Simulation summary

ωB97M-V//ωB97X-D3(BJ) run on gas-phase dissociative electron attachment e⁻ + AsH2(SMe) → AsH(SMe) + H⁻ (remark: not checked against measurements) finished: thermochemical threshold at 0 K = 2.07 eV
ωB97X-D3(BJ) run on gaseous GeH2(GeH3)⁻, singlet, anion of: (germyl)dihydridogermanium finished: germanium–hydrogen distance (centre to ligand) = 1.601 angstrom, Ge–Ge distance = 2.462 angstrom, Ge-Ge-H angle (at the central atom) = 92 degrees, H-Ge-H angle (at the central atom) = 94 degrees
HSE06 (relaxed in HSE06) run on interstitial oxygen in amorphous InGaZnO4, site relaxing to a peroxide at q = 0, d(O–Zn) = 1.94 Å and d(O–In) = 2.19 Å on the first O, d(O–In) = 2.16, 2.20, 2.30 Å on the second (remark: a learned potential made the glass; not checked against measurements, and a related check on crystals missed; one site in one model) finished: (0/−) CTL below the CBM = 0.47 eV, (−/2−) CTL below the CBM = 1.02 eV, (0/2−) CTL above the VBM = 1.89 eV, (0/−) CTL above the VBM = 2.17 eV, (−/2−) CTL above the VBM = 1.62 eV
PBE0-D3(BJ)//ωB97X-D3(BJ) run on formation of the LaCl2(C2H4)⁺/Cl⁻ ion pair in electron collisions with free LaCl3(C2H4) molecules (remark: not checked against measurements) finished: thermochemical threshold at 0 K = 7.32 eV
PBEsol ΔSCF on r²SCAN+rVV10 geometries run on unpassivated germanium (100) in the p(2×2) tilted-dimer structure, surface Ge atom (bonded to 3 Ge, and to Si of the adsorbate; 0.4 Å below the adsorbate-free surface's top heavy atom) beside reacted trisilylamine (split into H8NSi3 (on Ge) and H (on Ge)), at a coverage of 0.78/nm² (remark: its lab check passed, but had no case like this; a 3p hole stands in for the 3d one; other products may be lower) finished: Ge 3d5/2 XPS binding energy referred to the vacuum level of the surface before adsorption and calibrated to a single measured peak = 33.91 eV, ΔEB(Ge 3d5/2) relative to the substrate line = 0.08 eV
r²SCAN on r²SCAN+rVV10 geometries run on a-Al2O3 (7.2 OH/nm²), I atom (bonded to Hf; one of 3 alike) of intact adsorbed HfI4, at a coverage of 0.90/nm² (remark: one small patch, and a learned potential made the glass; the surface is metastable, as it has a lower form; a bond of the surface opens) finished: Q_Bader of I (ground state) = -0.53 e, final-state Bader charge of I, including the core-hole charge = 0.12 e, core-hole-induced increase in the adsorbate's Bader electron count (overestimates CT) = 0.18, spread of the I 3d5/2 initial-state shifts across like atoms (highest minus lowest) = 0.46 eV
RPBE//rev-vdW-DF2 run on cyclo[C(CC)CHCHC(CH2)CHCH](ads) on Ru(0001) (remark: the same calculation in rev-vdW-DF2 missed its lab check) finished: formation energy ΔEf with respect to gaseous CH4 and H2 = 11.43 eV
r2SCAN meta-GGA run on monoclinic HfO2 [P21/c], S migration by the vacancy mechanism, path: the lowest for long-range travel within one plane, on O's site, paired with a vacancy of O, charge 0 (remark: not checked against measurements) finished: activation barrier for hopping = 3.03 eV
harmonic transition-state theory on optB88-vdW//rev-vdW-DF2 run on the reaction cyclo[C(CH2CH3)(SiI2)CHCHCHCH]* → (EtCp)* + SiI2* on Ni/Si-terminated NiSi(111) (remark: the same calculation in rev-vdW-DF2 missed its lab check on barriers) finished: decadic logarithm of the forward rate coefficient in s⁻¹ at 200 °C = 8.3, decadic logarithm of the forward rate coefficient in s⁻¹ at 300 °C = 9.2, decadic logarithm of the forward rate coefficient in s⁻¹ at 400 °C = 9.9
ωB97M-V//ωB97X-D3(BJ) run on gaseous ZrMe(OMe), name: methoxo(methyl)zirconium (remark: a ground state's spin is unsure) finished: ΔE for cation relaxation from the neutral equilibrium structure = -0.35 eV, energy change on structural relaxation of the anion after vertical electron attachment = -0.07 eV
PBEsol on rescaled r²SCAN geometries run on Cu [Fm-3m], Mo-P pair (Mo on Cu's site and P on Cu's site), 108-site supercell (remark: the same calculation in r2SCAN missed its lab check on indium's pairs in Cu and Ag) finished: E_bind for the most energetically favourable geometry found (positive if bound) = 0.434 eV
ωB97M-V//ωB97X-D3(BJ) run on gas-phase dissociative electron attachment e⁻ + Nb(NtBu)(OH)2 → Nb(NtBu)(OH) + OH⁻ (remark: not checked against measurements; a ground state's spin is unsure) finished: thermochemical threshold at 0 K = 3.67 eV
HSE06 on r²SCAN geometries run on amorphous indium gallium oxide with an atomic In:Ga ratio of 1:1, O atom (bonded to 1 In and 2 Ga at 1.85 to 2.09 Å), quenched structure 3, no defects (remark: such values missed their lab check; a learned potential made the glass) finished: ¹⁷O quadrupole coupling C_Q (eQV_zz/h) = 6.32 MHz
PW6B95-D3(BJ)//ωB97X-D3(BJ) run on gas-phase abstraction Ru(PhEt)(chd) + CH3 → Ru(cyclo[C(CH2CH2)CHCHCHCHCH])(chd) + CH4, PhEt: ethylbenzene, chd: 1,3-cyclohexadiene (remark: the same calculation in ωB97M-V missed its lab check on activation energies) finished: activation enthalpy ΔH‡ at 298 K for the doublet pathway from isolated reactants = 44.6 kJ mol⁻¹
RPBE on rescaled rev-vdW-DF2 geometries run on outward diffusion of H at the Al-terminated Al3Ta(110) surface, 1.4 H atoms/nm², from its most stable site up to 2.15 Å deep to that on the surface (remark: not checked against measurements) finished: overall ΔE‡ (no ZPE correction) = 0.28 eV
transition-state theory on rev-vdW-DF2//r²SCAN+rVV10 run on methylated amorphous SiO2 with 2.8 × 10¹⁴ Si-CH3/cm² and 1.4 × 10¹⁴ OH/cm² (SiOCH model), reaction [C4H10O3Si]H* + Ru(EtCp)2 → [C4H10O3Si]Ru(EtCp)* + EtCpH (Ru(EtCp)2 = bis(ethylcyclopentadienyl)ruthenium) at a full inhibitor layer of butyltrihydroxysilane (bound by Si(nBu)(OH)3 → SiC4H11O3* + H*; 2.8 per nm²), less one molecule per cell,, A = 1.45 nm², P = 10 Pa (remark: not checked against measurements; one patch of a glass that a learned potential made; the separated products may be too high; the slab may have a lower form; with estimated vibrations) finished: Ea,des of the gaseous product at 250 °C (Arrhenius) = 1.19 eV, log10 of the desorption rate constant of the gaseous product in s⁻¹ at 250 °C = 7.8
r²SCAN + transition-state theory with a kT/h prefactor run on regular network O atom close to the interface of amorphous HfO2 on amorphous In3GaZn2O8, 1.7 Å into the amorphous In3GaZn2O8 from interface 1, total charge +1, reaction: O-H → H on another O, sought towards the channel's middle (remark: one path at one site in one model; the products have a lower arrangement; not checked against measurements) finished: log10 of the backward rate constant in s⁻¹, including ZPE correction, at 125 °C = 9.3, log10 of the backward rate constant in s⁻¹, including ZPE correction, at 400 °C = 11.0
HSE06 hybrid DFT run on alpha-GaN, complex of the N self-interstitial and an Al atom occupying a Ga lattice site, charge +1, spin 1, about Cs symmetry, nucleus: Ga with 4 N at 1.96 Å, 2.92 Å from the atom with the most spin (remark: the isotropic part lacks core polarization) finished: ⁶⁹Ga isotropic hyperfine coupling = -8.51 MHz, dipolar hyperfine coupling T(⁶⁹Ga) (A∥ = A_iso + 2T) = 0.61 MHz
PBE0-D3(BJ)//ωB97X-D3(BJ) run on gaseous CoCp⁻, quartet, anion of: (cyclopentadienyl)cobalt (remark: the doublet is spin-contaminated, so the true gap may differ much; a structure keeps a stray imaginary mode) finished: electronic energy difference E(doublet) − E(quartet) = 0.27 eV
r²SCAN ΔSCF run on amorphous gallium zinc oxide with an atomic Ga:Zn ratio of 1:2, hydroxyl's O at interstitial H (charge -1; with two electrons trapped on metals) (remark: a learned potential made the glass; without the cell's charged background, about 0.2 eV higher per unit of positive charge; some sites may ionize in a larger cell; some sites include a lasting rearrangement of the glass; most sites are probably less stable than at charge +1) finished: O 1s XPS binding-energy shift from the element's mean in the defect-free film (8-site average) = 0.80 eV, O 1s core-level binding energy shift relative to the O average in the defect-free film (minimum over 8 sites) = 0.02 eV, O 1s core-level shift (CLS) from the mean O 1s BE of the defect-free film, maximum across 8 sites = 1.58 eV
r²SCAN+rVV10//rev-vdW-DF2 run on elementary step *C6H6 → *cyclo[CCHCHCHCHCH] + *H on the Ni(111) facet (remark: the same calculation in rev-vdW-DF2 missed its lab check) finished: activation barrier relative to the adsorbed reactant = 1.21 eV, apparent activation barrier, referenced to the gas-phase reactant = -0.67 eV
optB86b-vdW run on parallel bilayer of GaS on H-MoTe2 in AbA CaaC stacking, registry given bottom first, anions in caps, strained to a shared lattice constant a (remark: not checked against measurements; sensitive to the choice of valence shells) finished: energy relative to AbA BccB stacking = 12.29 meV per unit cell, interlayer spacing d (between the facing atomic planes) = 3.355 angstrom
HSE06 hybrid DFT run on N2 O1 Si2 [Cmc21, no. 36], Ag interstitial (remark: this charge state isn't settled) finished: nearest-neighbor Ag-Si distance (charge state -3) = 2.48 angstrom
ωB97M-V//r²SCAN+rVV10 run on hydroxylated wurtzite ZnO(0001), with 5.6 bridging OH per nm², etch step *Zn + *OH + HF(g) → *Zn-F + H2O(g) (HF turning OH into H2O), 1.08 nm² cell (remark: not checked against measurements; a higher saddle may lie on the way; the polar slab has an unscreened field; the product is barely a minimum; the saddle covers only a later part of the step; the saddle covers only part of the step) finished: reverse reaction barrier with the products still adsorbed = 0.03 eV
r2SCAN meta-GGA run on hydrogen at the [1-10] tilt Σ3 (112) symmetric coincidence-site-lattice grain boundary in BCC W, lowest-energy interstitial site, one solute atom per 0.74 nm² (remark: this method missed its lab check) finished: E_seg relative to an interstitial site in bulk W (negative if bound) = -0.65 eV
rev-vdW-DF2//r²SCAN+rVV10 run on HCOOH/hydroxylated m-ZrO2(-111), bridging OH density 4.5 nm⁻², coverage 0.75 per nm², reacted: split into CHO2 (on Zr) and H (on O), 1 O-H bond opened (remark: not checked against measurements; other products may be lower) finished: ΔE_ads, reactive, from the gas phase (exothermic < 0) = -2.08 eV
ωB97M-V without VV10//ωB97X-D3(BJ) run on gaseous GaF(OH)2, name: fluorodihydroxogallium finished: net dipole moment = 0.63 D
r²SCAN+rVV10//rev-vdW-DF2 run on SiHCH3 adsorbed on Co(0001) (remark: the same calculation in rev-vdW-DF2 missed its lab check) finished: formation energy E_f with respect to gaseous CH4, SiH4 and H2 = -1.07 eV
DFT-LDA run on Gd–Si co-doped polar o-phase ZrO2 (Pca2_1) with Gd on 12.5% and Si on 6.25% of cation sites, compensated by vacancies on 3.12% of O sites, stress-free, one Zr26Gd4Si2O62 SQS, monodomain, 1 = long axis, 3 = polarization direction with fluorite as the nonpolar reference (remark: not checked against measurements; the polar phase is strongly distorted) finished: elastic stiffness C11 = 325 GPa, elastic stiffness C22 = 368 GPa, elastic stiffness C33 = 345 GPa, elastic stiffness C23 = 124 GPa, elastic stiffness C13 = 113 GPa, elastic stiffness C12 = 132 GPa
RPBE run on W_5 cluster adsorbed on Rh(111), lowest-energy structure found, unreacted with the surface (remark: the same calculation in r2SCAN+rVV10 missed its lab check; rests on an intact structure that is metastable against reacting with the surface) finished: per-atom dissociation energy of the supported cluster into isolated adatoms = 0.34 eV, dissociation energy for loss of one atom as an isolated adatom = 0.58 eV, energy per atom relative to the bulk metal = 1.41 eV, Eb = (E_slab + n E_atom − E_cluster/slab)/n = 6.25 eV, energy cost of dividing into two surface-bound clusters with 3 and 2 atoms = 1.29 eV
r²SCAN+rVV10 run on adsorbate-free GaAs(110), etch step Cl2(g) → Cl (on 1 As) + Cl (on 1 Ga) (Cl2 breaking its Cl-Cl bond), 1.35 nm² supercell (remark: not checked against measurements; a barrierless path may exist) finished: barrier height measured from the initial state of the reaction path = 0.03 eV, ETS relative to the separated reactants = -0.66 eV, energy barrier for the back reaction = 2.23 eV
r2SCAN meta-GGA run on wurtzite Al0.75Sc0.25N with Zn on 4.17% of the cation sites and Si on 4.17% of the cation sites, stress-free, one quasi-random Al32Sc12Si2Zn2N48 cell (remark: the same calculation in r2SCAN+rVV10 missed its lab check) finished: thickness-extensional coupling factor squared, k_t² = 14.1 %